Simulation summary

Formula & Space group & Case & Method & Result \\
\hline
Fe3 Ni3 Pt2 & P-4m2 & - & GGA-PBE & E_f -0.1 eV/atom \\
Ag2 F1 In2 N1 & P4mm & external pressure of 10 GPa & LDA & density 9.203 g cm⁻³; mean nearest-neighbour (NN) spacing 2.174 Å; average N-site bond length (first coordination sphere) 2.110 Å \\
bismuth ferrite & R3m & at the lattice parameters of BiRuO3 & GGA-PBE & mean nearest-neighbour (NN) spacing 2.026 Å; average distance from the Fe site to its 6 nearest neighbors 2.046 Å \\
Mo1 S8 V1 W2 & Pmm2 & - & GGA-PBEsol & DOS within ~0.4 eV of E_F 0.235 states/eV per atom \\